First-principles data

GeMoO4 (C2/m), (11-1) surface
functional: DFT-r2SCAN
surface energy: 1.22 J/m2

hexagonal Hf$_{2}$Fe$_{3}$Si (10$\bar{1}$1) (P6$_{3}$/mmc, No. 194)
functional: DFT-r2SCAN
surface energy: 2.63 J/m2